Relaxed structures from a DFT study of interstitial Ni at the Si core of the basal 90° Shockley partial in SiC (P63mc)

They can include metastable forms and reference structures, such as a clean host or a free molecule. Learned potentials proposed many of the starting structures, and made any amorphous part.

The defect in the dipole's cell (C448NiSi448), relaxed in r2SCAN:
897
Lattice="19.5304 -20.1947 -1.4829 17.7455 20.1947 1.5496 0 0 12.3107" pbc="T T T"
C 7.015 -2.98 -0.085
Si 5.338 -2.254 -0.104
C 19.113 -17.969 -0.035
Si 20.91 -17.344 -0.036
C 15.694 -15.424 -0.014
C 20.989 -15.45 -0.011
Si 17.467 -14.801 -0.009
Si 22.78 -14.825 -0.004
C 17.501 -12.908 0.013
C 22.817 -12.919 0.022
Si 15.737 -12.277 0.014
Si 21.043 -12.286 0.021
Si 26.39 -12.31 0.046
C 10.428 -10.419 0.023
C 15.735 -10.398 0.033
C 21.051 -10.391 0.041
Si 13.961 -9.781 0.033
Si 19.27 -9.761 0.041
Si 24.619 -9.745 0.049
C 8.647 -7.955 0.005
Si 10.418 -7.359 0.037
C 31.827 -5.321 0.033
Si 6.937 -4.854 -0.033
Si 28.187 -4.58 0.039
C 33.77 -2.813 0.002
C 28.189 -2.618 0.005
Si 32.011 -2.152 -0.008
C 26.4 -10.392 0.052
C 13.937 -7.902 0.051
C 19.244 -7.865 0.061
C 24.613 -7.829 0.064
C 29.978 -7.825 0.054
Si 15.691 -7.26 0.061
Si 21.015 -7.233 0.066
Si 26.399 -7.175 0.066
C 10.41 -5.51 0.061
C 15.637 -5.377 0.086
C 20.954 -5.342 0.088
C 26.38 -5.253 0.08
Si 12.135 -4.82 0.084
Si 17.383 -4.729 0.091
Si 22.72 -4.697 0.098
C 12.08 -2.935 0.132
C 17.264 -2.836 0.115
C 22.574 -2.803 0.142
Si 15.47 -2.219 0.125
Si 20.76 -2.187 0.128
Si 26.215 -2.075 0.118
C 20.55 -0.303 0.141
Si 18.749 0.324 0.131
Si 10.318 -2.408 0.156
C 15.243 -0.333 0.152
Si 13.419 0.279 0.198
Si 24.024 0.367 0.184
C 25.815 -0.228 0.29
C 9.895 -0.574 0.451
C 8.31 -0.558 1.101
C 29.65 -0.199 1.328
C 4.445 -2.876 1.447
Si 7.891 -2.392 1.441
Si 2.724 -2.214 1.45
C 2.941 -0.318 1.41
Si 4.766 0.294 1.363
Si 31.432 0.384 1.435
C 4.944 2.185 1.429
Si 6.781 2.77 1.438
Si 18.254 -17.332 1.506
C 23.661 -15.469 1.531
C 18.333 -15.441 1.527
Si 14.836 -14.778 1.528
Si 20.115 -14.811 1.531
C 14.857 -12.895 1.55
Si 7.767 -7.353 1.538
C 7.78 -5.497 1.521
C 31.016 -2.761 1.532
Si 34.692 -2.186 1.53
Si 29.22 -2.056 1.509
C 34.898 -0.291 1.493
Si 36.699 0.334 1.501
C 31.597 2.274 1.501
Si 33.37 2.882 1.513
Si 28.169 3.02 1.527
C 6.822 4.679 1.494
C 28.179 4.867 1.542
Si 29.95 5.449 1.539
Si 10.432 10.441 1.545
C 15.804 12.309 1.531
C 21.102 12.282 1.533
Si 17.589 12.931 1.527
Si 22.873 12.885 1.534
Si 12.248 12.973 1.531
C 17.652 14.824 1.506
C 22.912 14.762 1.51
Si 14.114 15.484 1.507
Si 19.443 15.451 1.5
C 19.567 17.349 1.469
Si 17.825 17.996 1.471
C 20.153 -12.912 1.555
C 25.49 -12.942 1.577
Si 13.091 -12.274 1.551
Si 18.384 -12.283 1.556
Si 23.714 -12.292 1.567
C 13.087 -10.408 1.568
C 18.387 -10.395 1.576
C 23.725 -10.387 1.584
Si 11.312 -9.81 1.566
Si 16.611 -9.766 1.576
Si 21.941 -9.754 1.583
Si 27.292 -9.743 1.595
C 11.299 -7.948 1.577
C 16.583 -7.877 1.596
C 21.924 -7.85 1.601
C 27.297 -7.815 1.602
Si 13.05 -7.3 1.592
Si 18.346 -7.244 1.603
Si 23.704 -7.208 1.607
Si 29.084 -7.169 1.592
C 13.014 -5.426 1.619
C 18.284 -5.357 1.626
C 23.659 -5.309 1.627
C 29.098 -5.238 1.582
Si 9.541 -4.919 1.601
Si 14.745 -4.753 1.629
Si 20.041 -4.715 1.632
Si 30.934 -4.661 1.565
Si 25.442 -4.643 1.631
C 10.507 2.086 1.648
C 15.929 2.203 1.65
C 21.242 2.23 1.643
C 26.433 2.384 1.632
Si 12.299 2.771 1.647
Si 17.692 2.839 1.639
Si 22.982 2.875 1.641
C 12.235 4.674 1.604
C 17.61 4.727 1.611
C 22.918 4.759 1.608
Si 8.628 5.291 1.561
Si 14.018 5.333 1.603
Si 19.374 5.366 1.606
Si 24.663 5.425 1.594
C 8.637 7.223 1.555
C 13.991 7.241 1.578
C 19.337 7.258 1.582
C 24.642 7.296 1.576
C 29.954 7.318 1.559
Si 12.204 7.867 1.57
Si 17.557 7.88 1.578
Si 22.868 7.892 1.578
Si 28.179 7.918 1.562
C 12.208 9.78 1.551
C 17.551 9.771 1.557
C 22.857 9.764 1.562
Si 15.778 10.408 1.551
Si 21.09 10.395 1.555
Si 26.396 10.377 1.565
C 9.557 -3.088 1.666
C 14.643 -2.86 1.661
C 19.91 -2.823 1.66
C 25.345 -2.745 1.664
Si 12.861 -2.26 1.681
Si 18.107 -2.202 1.658
Si 23.473 -2.156 1.668
C 17.902 -0.316 1.67
C 23.203 -0.279 1.714
Si 16.092 0.31 1.682
Si 21.402 0.338 1.679
C 12.57 -0.377 1.764
Si 10.701 0.186 1.891
Si 26.625 0.535 1.862
Si 7.494 0.208 2.747
Si 28.841 0.543 2.814
C 5.625 -0.359 2.874
C 19.115 -17.969 3.041
Si 20.91 -17.344 3.041
Si 6.937 -4.854 3.045
C 7.015 -2.981 2.993
Si 5.339 -2.254 2.973
C 32.255 -0.263 2.985
Si 2.085 0.322 2.957
Si 34.052 0.349 3.026
C 7.687 2.107 2.967
C 2.25 2.214 2.981
C 34.215 2.24 3.049
C 29.011 2.392 3.044
Si 4.062 2.828 2.976
Si 30.772 2.941 3.046
Si 5.933 5.336 3.034
C 14.987 14.839 3.048
C 20.295 14.806 3.044
Si 22.075 15.421 3.04
Si 16.789 15.465 3.042
C 16.915 17.362 3.017
C 15.693 -15.425 3.063
C 20.989 -15.45 3.066
Si 17.467 -14.801 3.069
Si 22.781 -14.825 3.073
C 17.501 -12.908 3.091
C 22.817 -12.919 3.1
Si 15.737 -12.277 3.092
Si 21.043 -12.285 3.098
Si 26.39 -12.31 3.124
C 10.428 -10.419 3.101
C 15.734 -10.398 3.111
C 21.051 -10.39 3.118
C 26.4 -10.392 3.13
Si 13.961 -9.781 3.111
Si 19.271 -9.76 3.118
Si 24.619 -9.745 3.127
C 8.647 -7.955 3.083
C 13.937 -7.903 3.129
C 19.246 -7.864 3.138
C 24.614 -7.827 3.142
C 29.976 -7.823 3.132
Si 10.418 -7.359 3.115
Si 15.691 -7.26 3.138
Si 21.018 -7.231 3.144
Si 26.4 -7.174 3.144
C 10.41 -5.51 3.139
C 31.821 -5.316 3.107
Si 28.183 -4.574 3.118
C 33.752 -2.811 3.071
C 28.174 -2.6 3.086
Si 31.981 -2.15 3.058
Si 9.544 2.695 3.139
C 9.528 4.629 3.118
C 14.931 4.711 3.148
C 20.271 4.738 3.149
C 25.545 4.825 3.134
C 30.814 4.814 3.073
Si 11.319 5.299 3.133
Si 16.705 5.355 3.144
Si 22.027 5.38 3.143
Si 27.3 5.463 3.091
C 11.31 7.223 3.111
C 16.67 7.253 3.12
C 21.994 7.266 3.12
C 27.294 7.323 3.1
Si 9.531 7.869 3.095
Si 14.884 7.874 3.114
Si 20.219 7.883 3.118
Si 25.519 7.908 3.112
C 9.538 9.792 3.084
C 14.884 9.773 3.093
C 20.208 9.766 3.098
C 25.511 9.769 3.105
Si 13.107 10.417 3.088
Si 18.44 10.403 3.092
Si 23.738 10.384 3.098
C 13.132 12.328 3.072
C 18.461 12.298 3.07
C 23.74 12.257 3.079
Si 14.925 12.944 3.067
Si 20.238 12.917 3.068
C 15.636 -5.377 3.163
C 20.96 -5.339 3.165
C 26.383 -5.254 3.158
Si 12.135 -4.82 3.162
Si 17.382 -4.729 3.168
Si 22.73 -4.693 3.172
C 12.08 -2.935 3.21
C 17.261 -2.837 3.193
C 22.607 -2.8 3.2
Si 10.318 -2.408 3.233
Si 15.469 -2.219 3.202
Si 20.776 -2.187 3.195
Si 26.221 -2.076 3.206
C 15.242 -0.334 3.23
C 20.556 -0.304 3.211
Si 18.753 0.323 3.204
C 13.239 2.172 3.199
C 18.597 2.216 3.181
C 23.863 2.258 3.186
Si 15.012 2.82 3.183
Si 20.349 2.852 3.176
Si 25.57 2.962 3.17
Si 13.418 0.279 3.276
Si 24.037 0.368 3.264
C 25.837 -0.22 3.364
C 9.895 -0.574 3.529
C 8.309 -0.558 4.179
C 29.623 -0.189 4.395
Si 4.766 0.294 4.441
C 4.445 -2.877 4.525
Si 7.891 -2.392 4.519
Si 2.724 -2.214 4.527
C 2.941 -0.318 4.488
Si 31.423 0.386 4.507
C 4.944 2.185 4.506
Si 6.781 2.77 4.515
C 19.569 17.348 4.546
Si 17.829 17.995 4.547
C 18.024 19.892 4.52
Si 18.257 -17.331 4.582
C 23.661 -15.469 4.608
C 18.335 -15.44 4.604
Si 14.837 -14.777 4.606
Si 20.116 -14.811 4.608
C 14.858 -12.895 4.627
C 20.153 -12.912 4.632
Si 13.091 -12.274 4.629
Si 18.385 -12.283 4.633
Si 23.714 -12.292 4.645
C 13.087 -10.408 4.645
Si 11.311 -9.81 4.643
Si 7.767 -7.353 4.615
C 7.78 -5.497 4.598
Si 30.932 -4.656 4.643
C 31.012 -2.755 4.61
Si 34.693 -2.186 4.599
Si 29.214 -2.047 4.587
C 34.905 -0.291 4.563
Si 36.702 0.334 4.575
C 31.593 2.275 4.577
Si 33.368 2.882 4.59
Si 28.169 3.016 4.604
C 6.822 4.679 4.572
C 28.178 4.864 4.619
Si 8.628 5.29 4.639
Si 29.949 5.448 4.617
C 8.637 7.223 4.633
C 29.954 7.317 4.637
Si 12.204 7.867 4.647
Si 28.179 7.918 4.64
C 12.207 9.779 4.629
C 17.552 9.771 4.634
C 22.857 9.764 4.639
Si 10.431 10.441 4.623
Si 15.778 10.407 4.629
Si 21.09 10.395 4.633
Si 26.396 10.377 4.643
C 15.805 12.308 4.608
C 21.102 12.282 4.611
Si 17.589 12.93 4.605
Si 22.873 12.885 4.612
Si 12.247 12.976 4.608
C 17.654 14.823 4.583
C 22.912 14.762 4.588
Si 14.109 15.485 4.582
Si 19.443 15.451 4.578
C 25.49 -12.942 4.655
C 18.387 -10.394 4.652
C 23.725 -10.386 4.661
Si 16.612 -9.766 4.653
Si 21.941 -9.754 4.661
Si 27.292 -9.742 4.673
C 11.299 -7.948 4.654
C 16.583 -7.876 4.673
C 21.924 -7.85 4.679
C 27.297 -7.813 4.68
Si 13.05 -7.3 4.67
Si 18.346 -7.244 4.68
Si 23.704 -7.208 4.685
Si 29.083 -7.165 4.67
C 13.014 -5.426 4.697
C 18.285 -5.357 4.702
C 23.659 -5.308 4.705
C 29.096 -5.23 4.659
Si 9.541 -4.919 4.679
Si 14.745 -4.753 4.706
Si 20.042 -4.715 4.707
Si 25.442 -4.644 4.707
C 9.557 -3.088 4.744
C 14.643 -2.86 4.739
C 19.913 -2.822 4.727
C 25.344 -2.747 4.744
Si 18.108 -2.202 4.73
Si 23.472 -2.156 4.741
C 17.903 -0.316 4.743
Si 21.397 0.338 4.75
C 10.507 2.086 4.726
C 15.93 2.203 4.726
C 21.24 2.23 4.72
C 26.432 2.379 4.714
Si 12.299 2.771 4.725
Si 17.692 2.839 4.715
Si 22.98 2.876 4.718
C 12.235 4.674 4.682
C 17.61 4.727 4.687
C 22.917 4.76 4.685
Si 14.018 5.333 4.681
Si 19.374 5.366 4.682
Si 24.662 5.425 4.672
C 13.991 7.241 4.656
C 19.338 7.258 4.659
C 24.642 7.296 4.654
Si 17.557 7.88 4.655
Si 22.868 7.892 4.655
Si 12.861 -2.26 4.759
C 12.57 -0.377 4.841
C 23.192 -0.28 4.782
Si 16.093 0.31 4.758
Si 10.701 0.186 4.969
Si 26.613 0.532 4.953
Si 7.494 0.208 5.825
Si 28.838 0.546 5.91
C 5.625 -0.359 5.952
C 32.275 -0.262 6.045
Si 2.084 0.322 6.035
C 7.687 2.107 6.045
C 19.114 -17.968 6.119
Si 20.91 -17.344 6.119
C 15.697 -15.421 6.14
C 20.989 -15.449 6.144
Si 17.47 -14.8 6.146
Si 6.937 -4.854 6.122
C 7.015 -2.981 6.071
C 33.77 -2.813 6.139
Si 5.338 -2.254 6.051
Si 32.009 -2.15 6.123
Si 34.063 0.35 6.094
C 2.249 2.214 6.058
C 34.22 2.241 6.124
C 29.013 2.396 6.122
Si 4.062 2.828 6.053
Si 30.774 2.943 6.123
Si 5.933 5.336 6.112
C 13.132 12.328 6.148
C 18.461 12.298 6.147
Si 14.926 12.944 6.143
Si 20.238 12.917 6.145
C 14.987 14.839 6.122
C 20.295 14.806 6.122
Si 22.075 15.421 6.118
Si 16.789 15.465 6.117
C 16.916 17.362 6.089
Si 22.781 -14.825 6.151
C 17.502 -12.907 6.168
C 22.817 -12.919 6.178
Si 15.738 -12.276 6.169
Si 21.043 -12.286 6.175
Si 26.39 -12.31 6.202
C 10.427 -10.42 6.179
C 15.735 -10.397 6.188
C 21.051 -10.391 6.195
C 26.4 -10.391 6.208
Si 13.961 -9.781 6.188
Si 19.27 -9.761 6.196
Si 24.619 -9.744 6.205
C 8.647 -7.955 6.16
C 13.937 -7.902 6.206
C 19.245 -7.865 6.215
C 24.614 -7.827 6.221
C 29.977 -7.822 6.208
Si 10.418 -7.359 6.193
Si 15.691 -7.26 6.215
Si 21.016 -7.232 6.221
Si 26.4 -7.173 6.223
C 10.41 -5.51 6.217
C 15.637 -5.377 6.24
C 20.956 -5.341 6.242
C 31.825 -5.317 6.18
C 26.382 -5.249 6.238
Si 12.135 -4.82 6.24
Si 17.383 -4.728 6.245
Si 22.723 -4.696 6.247
Si 28.186 -4.566 6.202
C 28.181 -2.589 6.176
Si 9.544 2.695 6.216
Si 25.567 2.961 6.249
C 9.528 4.629 6.196
C 14.932 4.711 6.226
C 20.27 4.739 6.225
C 25.544 4.823 6.213
C 30.815 4.816 6.151
Si 11.319 5.299 6.211
Si 16.706 5.355 6.221
Si 22.025 5.383 6.219
Si 27.299 5.462 6.168
C 11.31 7.223 6.188
C 16.67 7.253 6.197
C 21.994 7.268 6.197
C 27.294 7.322 6.177
Si 9.531 7.869 6.173
Si 14.884 7.874 6.192
Si 20.218 7.884 6.195
Si 25.519 7.908 6.189
C 9.538 9.792 6.162
C 14.884 9.773 6.171
C 20.208 9.767 6.175
C 25.51 9.769 6.183
Si 13.107 10.418 6.165
Si 18.439 10.403 6.169
Si 23.738 10.383 6.175
C 23.74 12.257 6.156
C 12.08 -2.935 6.288
C 17.265 -2.836 6.268
C 22.583 -2.801 6.263
Si 10.318 -2.408 6.311
Si 15.471 -2.219 6.279
Si 20.763 -2.186 6.265
Si 26.214 -2.075 6.29
C 15.244 -0.333 6.306
C 20.55 -0.303 6.284
Si 18.75 0.324 6.279
Si 24.006 0.368 6.334
C 13.24 2.172 6.276
C 18.594 2.216 6.258
C 23.857 2.261 6.265
Si 15.012 2.82 6.26
Si 20.345 2.853 6.252
C 25.784 -0.232 6.418
Si 13.419 0.279 6.353
C 9.895 -0.574 6.607
C 8.31 -0.558 7.256
C 29.695 -0.177 7.449
Si 4.765 0.294 7.519
C 4.444 -2.876 7.602
Si 7.891 -2.392 7.597
Si 2.723 -2.213 7.605
C 2.94 -0.318 7.566
C 34.899 -0.29 7.643
Si 31.466 0.392 7.571
C 4.943 2.185 7.584
Si 6.781 2.77 7.593
C 6.822 4.679 7.649
C 19.567 17.349 7.623
Si 17.826 17.995 7.623
C 18.021 19.892 7.597
Si 18.257 -17.331 7.661
C 23.661 -15.469 7.686
C 18.335 -15.44 7.682
Si 14.841 -14.773 7.683
Si 20.116 -14.811 7.686
C 14.859 -12.893 7.705
C 20.153 -12.912 7.71
C 25.49 -12.942 7.732
Si 13.092 -12.274 7.706
Si 18.385 -12.282 7.711
Si 23.714 -12.292 7.723
C 13.087 -10.408 7.723
C 18.387 -10.394 7.73
C 23.725 -10.386 7.739
Si 11.312 -9.81 7.721
Si 16.611 -9.766 7.731
Si 21.94 -9.756 7.739
C 11.3 -7.948 7.732
Si 7.767 -7.353 7.693
Si 13.05 -7.3 7.747
Si 29.086 -7.163 7.746
C 7.78 -5.497 7.676
C 29.104 -5.233 7.734
Si 30.943 -4.654 7.716
C 31.069 -2.757 7.664
Si 34.693 -2.185 7.677
Si 29.29 -2.049 7.654
Si 36.699 0.334 7.654
C 31.607 2.281 7.653
Si 33.377 2.886 7.666
Si 28.166 3.019 7.675
C 28.178 4.866 7.696
Si 8.628 5.291 7.716
Si 29.949 5.449 7.694
C 8.637 7.223 7.711
C 13.991 7.241 7.734
C 19.338 7.258 7.737
C 24.642 7.296 7.732
C 29.954 7.318 7.714
Si 12.204 7.867 7.725
Si 17.557 7.88 7.733
Si 22.868 7.892 7.733
Si 28.179 7.917 7.718
C 12.208 9.78 7.706
C 17.552 9.771 7.712
C 22.857 9.764 7.717
Si 10.431 10.442 7.7
Si 15.778 10.408 7.706
Si 21.09 10.395 7.711
Si 26.396 10.377 7.721
C 15.805 12.309 7.685
C 21.102 12.282 7.689
Si 17.589 12.931 7.682
Si 22.873 12.885 7.69
Si 12.248 12.976 7.683
C 17.653 14.824 7.66
C 22.912 14.762 7.666
Si 14.113 15.485 7.656
Si 19.443 15.451 7.655
Si 27.292 -9.74 7.751
C 16.583 -7.876 7.751
C 21.921 -7.853 7.757
C 27.298 -7.81 7.758
Si 18.346 -7.244 7.757
Si 23.699 -7.213 7.762
C 13.014 -5.426 7.774
C 18.285 -5.356 7.78
C 23.648 -5.318 7.782
Si 9.541 -4.919 7.757
Si 14.746 -4.753 7.784
Si 20.041 -4.715 7.785
Si 25.426 -4.659 7.783
C 9.557 -3.088 7.821
C 14.644 -2.86 7.816
C 19.914 -2.821 7.806
C 25.264 -2.769 7.784
Si 12.862 -2.26 7.836
Si 18.109 -2.201 7.809
Si 23.415 -2.153 7.802
C 17.903 -0.315 7.822
Si 16.093 0.31 7.836
Si 21.383 0.343 7.828
C 10.508 2.086 7.803
C 15.929 2.203 7.804
C 21.232 2.233 7.797
C 26.435 2.37 7.791
Si 12.3 2.771 7.802
Si 17.691 2.839 7.793
Si 22.97 2.886 7.793
C 12.235 4.674 7.759
C 17.61 4.727 7.765
C 22.914 4.765 7.761
Si 14.018 5.333 7.758
Si 19.374 5.366 7.76
Si 24.661 5.425 7.75
C 12.571 -0.377 7.919
C 23.172 -0.272 7.863
Si 10.701 0.186 8.046
Si 26.569 0.51 7.965
Si 7.494 0.208 8.903
Si 28.962 0.599 8.949
C 5.625 -0.359 9.03
C 7.014 -2.981 9.149
Si 5.338 -2.254 9.129
C 32.267 -0.26 9.137
Si 2.083 0.322 9.113
C 7.687 2.107 9.123
C 2.249 2.214 9.136
Si 4.062 2.828 9.131
C 19.114 -17.968 9.198
Si 20.91 -17.344 9.197
C 15.696 -15.422 9.218
C 20.989 -15.45 9.222
Si 17.469 -14.8 9.224
Si 22.781 -14.825 9.229
C 17.502 -12.907 9.246
Si 15.738 -12.276 9.247
C 8.647 -7.955 9.238
Si 6.937 -4.854 9.2
C 33.769 -2.812 9.225
C 28.419 -2.649 9.224
Si 32.008 -2.151 9.208
Si 34.06 0.35 9.18
C 34.22 2.242 9.204
C 29.023 2.417 9.196
Si 30.79 2.954 9.199
C 30.82 4.822 9.228
Si 5.933 5.336 9.189
Si 27.299 5.46 9.247
C 9.538 9.793 9.239
C 14.883 9.773 9.248
Si 13.107 10.418 9.242
Si 18.439 10.403 9.247
C 13.132 12.329 9.225
C 18.461 12.299 9.225
C 23.74 12.256 9.234
Si 14.925 12.945 9.221
Si 20.237 12.917 9.223
C 14.987 14.841 9.2
C 20.295 14.806 9.199
Si 22.075 15.421 9.196
Si 16.789 15.465 9.195
C 16.915 17.363 9.168
C 22.817 -12.919 9.255
Si 21.043 -12.286 9.253
Si 26.39 -12.31 9.279
C 10.428 -10.419 9.256
C 15.735 -10.397 9.266
C 21.05 -10.392 9.273
C 26.4 -10.392 9.285
Si 13.961 -9.781 9.266
Si 19.27 -9.761 9.274
Si 24.62 -9.744 9.282
C 13.937 -7.902 9.284
C 19.243 -7.865 9.293
C 24.614 -7.826 9.298
C 29.978 -7.822 9.286
Si 10.418 -7.359 9.27
Si 15.691 -7.26 9.293
Si 21.014 -7.234 9.299
Si 26.401 -7.165 9.301
C 10.41 -5.51 9.294
C 15.637 -5.376 9.318
C 20.953 -5.342 9.32
C 31.826 -5.316 9.26
C 26.382 -5.233 9.316
Si 12.136 -4.82 9.317
Si 17.383 -4.728 9.323
Si 22.72 -4.699 9.327
Si 28.205 -4.55 9.274
C 17.265 -2.835 9.347
C 18.593 2.217 9.337
C 23.838 2.281 9.341
Si 9.544 2.695 9.294
Si 15.012 2.82 9.338
Si 20.344 2.854 9.333
Si 25.565 2.952 9.328
C 9.528 4.629 9.274
C 14.932 4.711 9.303
C 20.269 4.739 9.305
C 25.544 4.819 9.289
Si 11.319 5.3 9.288
Si 16.706 5.355 9.299
Si 22.025 5.383 9.299
C 11.31 7.223 9.266
C 16.67 7.253 9.275
C 21.993 7.268 9.276
C 27.294 7.321 9.255
Si 9.531 7.87 9.25
Si 14.884 7.874 9.27
Si 20.218 7.884 9.273
Si 25.519 7.908 9.267
C 20.208 9.767 9.253
C 25.511 9.769 9.26
Si 23.738 10.383 9.253
C 12.081 -2.935 9.365
C 22.585 -2.801 9.356
Si 10.319 -2.408 9.389
Si 15.471 -2.219 9.357
Si 20.762 -2.185 9.35
Si 25.853 -2.072 9.375
C 15.244 -0.333 9.385
C 20.548 -0.301 9.368
Si 13.419 0.279 9.431
Si 18.748 0.325 9.36
Si 23.968 0.407 9.421
C 13.24 2.172 9.354
C 25.698 -0.175 9.502
Ni 27.556 -0.887 9.577
C 9.895 -0.574 9.684
C 8.31 -0.558 10.334
C 2.94 -0.317 10.643
C 29.665 -0.189 10.58
Si 4.765 0.294 10.597
Si 18.256 -17.331 10.74
C 4.444 -2.876 10.68
Si 7.891 -2.392 10.674
Si 2.722 -2.213 10.683
C 34.9 -0.29 10.725
Si 36.699 0.334 10.734
Si 31.45 0.39 10.668
C 4.943 2.185 10.662
C 31.601 2.279 10.733
Si 6.781 2.77 10.671
Si 33.375 2.885 10.745
C 6.822 4.679 10.727
C 17.652 14.824 10.738
C 22.911 14.762 10.744
Si 14.114 15.485 10.736
Si 19.442 15.451 10.733
C 19.566 17.349 10.701
Si 17.825 17.996 10.702
C 18.02 19.892 10.676
C 23.661 -15.469 10.764
C 18.334 -15.44 10.76
Si 14.838 -14.776 10.761
Si 20.115 -14.811 10.765
C 14.859 -12.894 10.782
C 20.153 -12.912 10.788
C 25.49 -12.942 10.81
Si 13.092 -12.274 10.784
Si 18.384 -12.283 10.789
Si 23.714 -12.292 10.8
C 13.087 -10.408 10.801
C 18.387 -10.395 10.808
C 23.725 -10.387 10.816
Si 11.312 -9.81 10.798
Si 16.611 -9.766 10.809
Si 21.939 -9.756 10.816
Si 27.292 -9.741 10.827
C 11.3 -7.948 10.809
C 16.583 -7.877 10.829
C 21.92 -7.855 10.835
C 27.298 -7.811 10.834
Si 7.767 -7.353 10.77
Si 13.05 -7.3 10.825
Si 18.345 -7.244 10.836
Si 23.697 -7.215 10.84
Si 29.086 -7.166 10.825
C 7.78 -5.497 10.754
C 29.105 -5.238 10.815
Si 9.541 -4.919 10.834
Si 30.947 -4.665 10.801
C 31.08 -2.769 10.784
Si 34.692 -2.185 10.761
Si 29.312 -2.089 10.774
Si 28.173 3.017 10.766
C 12.235 4.674 10.837
C 17.61 4.727 10.844
C 22.914 4.765 10.844
C 28.181 4.864 10.774
Si 8.628 5.291 10.794
Si 14.018 5.334 10.836
Si 19.374 5.366 10.839
Si 24.661 5.425 10.826
Si 29.952 5.45 10.773
C 8.637 7.223 10.788
C 13.991 7.241 10.811
C 19.337 7.258 10.816
C 24.642 7.296 10.809
C 29.955 7.318 10.792
Si 12.204 7.867 10.803
Si 17.557 7.88 10.811
Si 22.868 7.892 10.811
Si 28.179 7.918 10.795
C 12.208 9.78 10.784
C 17.551 9.771 10.79
C 22.857 9.764 10.795
Si 10.432 10.443 10.777
Si 15.778 10.408 10.784
Si 21.09 10.395 10.788
Si 26.397 10.377 10.798
C 15.804 12.31 10.763
C 21.102 12.282 10.766
Si 17.589 12.931 10.76
Si 22.873 12.885 10.767
Si 12.248 12.976 10.761
C 13.014 -5.426 10.852
C 18.284 -5.357 10.858
C 23.645 -5.321 10.861
Si 14.746 -4.753 10.862
Si 20.041 -4.715 10.865
Si 25.42 -4.661 10.87
C 9.557 -3.088 10.899
C 14.644 -2.86 10.894
C 19.914 -2.821 10.89
C 25.238 -2.774 10.948
Si 12.862 -2.26 10.914
Si 18.108 -2.201 10.889
Si 23.406 -2.156 10.923
C 17.903 -0.315 10.902
Si 16.093 0.31 10.915
Si 21.382 0.341 10.916
C 10.508 2.086 10.881
C 15.929 2.203 10.883
C 21.233 2.232 10.878
C 26.44 2.375 10.866
Si 12.3 2.771 10.88
Si 17.691 2.839 10.872
Si 22.97 2.886 10.878
C 12.571 -0.377 10.997
C 23.171 -0.276 10.951
Si 10.701 0.186 11.124
Si 26.628 0.534 11.132
Si 7.495 0.208 11.98
C 5.625 -0.359 12.107
Si 28.848 0.549 12.086
C 32.265 -0.262 12.221
Si 2.084 0.322 12.191
C 7.687 2.107 12.2
C 2.249 2.214 12.214
Si 4.062 2.828 12.209
C 16.914 17.363 12.248
Si 34.058 0.351 12.26
C 34.218 2.241 12.283
C 29.022 2.4 12.283
Si 30.779 2.945 12.281
C 30.818 4.818 12.306
Si 5.933 5.336 12.267
Si 27.301 5.462 12.324
C 11.31 7.223 12.343
C 27.294 7.322 12.332
Si 9.531 7.87 12.328
Si 14.884 7.874 12.347
Si 25.519 7.908 12.344
C 9.538 9.793 12.317
C 14.883 9.773 12.326
C 20.208 9.767 12.331
C 25.511 9.769 12.338
Si 13.107 10.418 12.32
Si 18.439 10.404 12.325
Si 23.738 10.383 12.331
C 13.131 12.329 12.303
C 18.461 12.299 12.303
C 23.74 12.257 12.312
Si 14.925 12.945 12.299
Si 20.237 12.917 12.301
C 14.986 14.841 12.279
C 20.295 14.806 12.277
Si 22.075 15.421 12.273
Si 16.789 15.465 12.274
C 13.239 2.172 12.432
C 18.594 2.217 12.416
C 23.861 2.26 12.415
Si 9.544 2.695 12.372
Si 15.012 2.82 12.416
Si 20.345 2.853 12.413
Si 25.57 2.962 12.402
C 9.528 4.629 12.351
C 14.932 4.711 12.381
C 20.27 4.739 12.383
C 25.545 4.825 12.365
Si 11.319 5.3 12.366
Si 16.705 5.355 12.377
Si 22.025 5.383 12.378
C 16.67 7.253 12.353
C 21.994 7.268 12.355
Si 20.218 7.884 12.351
C 18.02 19.892 13.755
